Calculated properties

DD-r2SCAN run on wurtzite GaN in P63mc, #186, N-on-Ga antisite defect, net spin 1 μB at charge -1 and 2 μB at charge -2 (remark: the spin is unsure; such barriers missed their lab check, and real ones can be far lower) finished: classical activation energy for electron capture at charge -1, from the CC diagram = 0.00 eV, Marcus activation energy for electron capture by the defect in charge state -1 = 0.00 eV, Marcus-theory energy barrier to hole capture, initial charge -2 = 1.01 eV
RPBE on rescaled r2SCAN geometries run on Ti2AlC in P63/mmc, neutral C vacancy, removed C referred to the pure element (remark: not checked against measurements) finished: energy of formation = 3.0 eV
CCSD(T)//ωB97X-D3(BJ) run on dissociation of an isolated SnH2(OH2) molecule into SnH(OH2) and H⁻ upon capture of a free electron (remark: not checked against measurements) finished: Eth (thermochemical, 0 K) = 2.02 eV
HSE06 run on monoclinic HfO2 in P21/c, #14, Hf-site Si adjacent to an O self-interstitial, charge +1, spin 1/2, about C1 symmetry, nucleus: Hf with 7 O at 2.05 to 2.21 Å, 2.98 Å from the atom with the most spin (remark: the isotropic part lacks core polarization) finished: A_iso(¹⁷⁷Hf) = 7.37 MHz, ¹⁷⁷Hf anisotropic hyperfine parameter b (A∥ = a + 2b) = 1.70 MHz
GGA-PBEsol run on SrAu2Al2 in P4/nmm, #129, r2SCAN structure finished: G/A (ballistic) across (001) = 0.294 ×10¹⁵ S/m², G/A (ballistic) across (100) = 0.635 ×10¹⁵ S/m², G/A (ballistic) across (110) = 0.605 ×10¹⁵ S/m², G/A (ballistic) across (101) = 0.608 ×10¹⁵ S/m², G/A (ballistic) across (111) = 0.592 ×10¹⁵ S/m²
optB88-vdW//rev-vdW-DF2 run on the reaction cyclo[CH(SiI3)CHCHCHCH]* → cyclo[CH(SiI2)CHCHCHCH]* + I* on Si-terminated TaSi2(10-12) (remark: the same calculation in rev-vdW-DF2 missed its lab check) finished: barrier height from the adsorbed reactant to the transition state = 0.83 eV, transition-state level on the energy profile, with the gas-phase reactant as zero = -0.65 eV
r²SCAN run on HfZrO4 in Pc, #7, Hf-site Mg, polar orthorhombic phase, Hf and Zr in alternate (001) planes, charge -2, atom: Hf with 7 O at 2.05 to 2.28 Å, 3.6 Å from the defect finished: ground-state Bader charge of Hf = 2.65 e, Hf Bader charge variation ΔQ with respect to the perfect lattice = -0.01 e
PBEsol ΔSCF on r2SCAN+rVV10 geometries run on O-covered Ir(111) (0.25 ML, fcc sites, 2×2), O atom (bonded to 3 Ir of the surface) of reacted N2O (split into N2 (on Ir) and O (on Ir)), coverage 0.98 per nm² (remark: not checked against measurements; other products may be lower) finished: ΔBE(O 1s) vs. O bonded to N in N2O(g) (adsorbate-free surface work function Φ added) = -5.89 eV
scalar-relativistic Hartree-Fock run on isolated neutral Rb–I atom pair, lowest electronic state found, relative to the separate atoms (remark: not checked against measurements) finished: pair potential V(r) at r = 0.3 Å = 11418.6 eV, pair potential V(r) at r = 0.35 Å = 7829.7 eV, pair potential V(r) at r = 0.4 Å = 5404.2 eV, pair potential V(r) at r = 0.45 Å = 3847.4 eV, pair potential V(r) at r = 0.5 Å = 2837.3 eV, pair potential V(r) at r = 0.6 Å = 1658.9 eV
ωB97M-V//ωB97X-D3(BJ) run on gas-phase dissociation GeMe2(NMe2)⁺ → GeMe(NMe2) + CH3⁺ (remark: not checked against measurements) finished: dissociation energy at 0 K = 5.48 eV
r2SCAN-D4/SMD//B3LYP-D4 with no outer waters run on aqueous conversion of [Ni(C6H5O2)(H2O)4]⁺ (octahedral, triplet, ligand bound by 1 phenolic O and 1 phenolic OH, protonated at coordinated phenolic O) to [Ni(C6H5O2)(H2O)5]⁺ (octahedral, triplet, ligand bound by 1 phenolic O, protonated at phenolic O), balanced by liquid water; ligand, in any protonation state: catecholate (remark: not checked against measurements) finished: ΔG° at 25 °C = 11.3 kJ mol⁻¹
r2SCAN+rVV10//rev-vdW-DF2 run on elementary step NbBr5* + SiH3* → NbBr4* + SiH3Br* on Si-terminated NbSi2(10-12) (remark: the same calculation in rev-vdW-DF2 missed its lab check; the surface itself rearranges; the barrier may be too low, as DFT didn't follow the whole path) finished: E_act vs. separately adsorbed reactants = 0.71 eV
r2SCAN ΔSCF run on a-In–Ga–Zn–O with cation ratio In:Ga:Zn = 1:2:1, Zn atom (neighbours O at 1.86, 1.96, 2.05, 2.21 and 2.31 Å; nearest metal Ga at 2.84 Å), defect-free, quenched sample 1 (remark: not checked against measurements; a learned potential made the glass) finished: Zn 2p core-level binding energy shift relative to the Zn average in the defect-free film = -0.16 eV
r2SCAN ΔSCF run on amorphous HfO2 layer between (001)-oriented TiN electrodes with an additional 5.2 oxygen atoms per square nanometre, Hf atom (bonded to 7 O at 2.07 to 2.36 Å; 2.9 Å from the defect's centre; 2.7 Å into the amorphous HfO2 from the electrode's outer plane) at O on N's site (in the electrode's outer plane) in a stack (remark: atoms' shifts narrowly missed their lab check; one small model of the interface; the stack has a lower, rebuilt form; the shift's zero is unsure by a few tenths of an eV; the frozen core made Hf's shifts 21% too large in test molecules) finished: Hf 4f core-level shift (CLS) referenced to the average binding energy 3 to 5.5 Å from the metal in amorphous HfO2 with the defect absent = 0.30 eV
r2SCAN+rVV10 run on ruthenium (0001) with 100% of its fcc hollows filled by adsorbed H, reaction aniline → NHPh* + H* (by N-H scission), 1.01 nm² cell (remark: this method missed its lab check on barriers) finished: activation energy from the adsorbed state = 2.02 eV, apparent barrier (transition state vs. separated reactants) = 1.21 eV
HISS run on near-interface Si dangling bond (three Si–O back bonds) in polar-face 4H-SiC/SiO2 after H addition, 4.6 Å into the amorphous SiO2 from interface 1, the Si face, (0001), of 4H-SiC against SiO2 (remark: one site in one model; shallow levels aren't counted; a lower structure may be missing) finished: stable charge state across the 4H-SiC band gap = 0.00 e
ωB97X-D3(BJ) run on gaseous CrBr3⁺, triplet, cation of: chromium tribromide (remark: a ground state's spin is unsure) finished: smallest chromium–bromine internuclear separation (central atom to ligand) = 2.172 angstrom, center-to-ligand d_max(Cr–Br) = 2.184 angstrom, smallest bromine–chromium–bromine angle = 113 deg, ∠(Br–Cr–Br)_max = 121 deg
r²SCAN run on hexagonal La2O3 in P-3m1, interstitial Ru, in the lowest form on its migration path (remark: the supercell may bias an open shell's anisotropy; not checked against measurements) finished: lowest principal value of the defect elastic dipole, q = +1, Fermi energy at the valence-band maximum (expansion positive) = -1.2 eV, intermediate principal value of the elastic dipole tensor (positive = expansive) for charge state +1, Fermi level at the VBM = 5.4 eV, most positive principal value of the elastic dipole tensor for charge state +1, Fermi level pinned at the VBM (positive for an expansive defect) = 12.5 eV
PBEsol ΔSCF on HSE06 geometries run on Si3N4 on polar-face GaN, Ga atom (bonded to 3 N at 1.86 to 1.88 Å; 0.0 Å from the defect's centre; 1.1 Å into the GaN from the interface at the Ga face (0001) of GaN) at a Ga dangling bond (backed by three N) (charge +1; 1.1 Å into the GaN from the interface at the Ga face (0001) of GaN) in a stack (remark: atoms' shifts narrowly missed their lab check; one small model of the interface) finished: Ga 2p core-level shift relative to the same atom in the defect-free structure = 1.23 eV, initial-state part of the defect-induced Ga 2p BE shift (same atom, with vs. without the defect) = 1.22 eV, final-state component of the Ga 2p CLS vs. the same atom in the defect-free cell = 0.01 eV
HSE06 run on LuNiPb in P-62m, #189, r2SCAN structure finished: ⟨vF⟩ = 6.27 ×10⁵ m/s
r2SCAN+rVV10 on rescaled r2SCAN geometries run on Ti2N in P42/mnm, #136, O at a vacancy trap on the Ti sublattice, O next to 5 Ti and 2 N, including the vacancy's formation, O taken from O2 gas, removed Ti referred to the pure element (remark: not checked against measurements) finished: solution energy E_sol excluding zero-point energy = -0.90 eV, energy of dissolution (r2SCAN ZPVE included) = -0.87 eV
HSE06 on r2SCAN geometries run on amorphous InGaZnO4, In atom (bonded to 5 O; 3.90 Å from the defect) at interstitial H (charge -1; as a hydroxyl; nearest metals Zn at 2.3 Å, Ga at 2.3 Å, Ga at 2.5 Å, Ga at 2.6 Å and Zn at 2.9 Å) (remark: such values missed their lab check, which had only other elements; a learned potential made the glass; it may ionize in a larger cell; metals trap two of the electrons, and in HSE06 such forms are almost never as stable as charge +1) finished: ¹¹⁵In quadrupolar coupling constant C_Q = 315 MHz
r²SCAN run on amorphous In-Ga-Zn oxide (In:Ga:Zn = 2:1:1), O atom (bonded to 4 In; 3.08 Å from the defect) at an O vacancy holding two H (charge +2; as one H on metal and a hydroxyl; the missing O was bonded to 3 In and 1 Zn; nearest metals Zn at 1.8 Å, In at 2.1 Å, In at 2.4 Å, In at 2.4 Å and Ga at 3.8 Å) (remark: such values missed their lab check; a learned potential made the glass) finished: nuclear quadrupole coupling constant C_Q of ¹⁷O = -2.78 MHz, quadrupole asymmetry parameter η = 0.39
GGA-PBEsol run on zinc-blende AlAs in F-43m, N migration by the interstitial mechanism, path: the lowest for long-range travel, charge -1 (remark: not checked against measurements) finished: migration barrier = 1.36 eV, migration volume (positive if pressure raises the barrier) = -4.0 Å3, strain derivative of the migration barrier for biaxial strain in the (001) plane (tensile positive), minimum over orientations = -48 meV/%, biaxial strain sensitivity of the activation energy for migration, (001) plane, tension positive, signed maximum over orientations = 59 meV/%, min. dE_m/dε over orientations (uniaxial stress ∥ [110], tensile ε > 0) = -45 meV/%, maximum strain derivative of the migration barrier over orientations, uniaxial stress along [110] (tensile strain positive) = 56 meV/%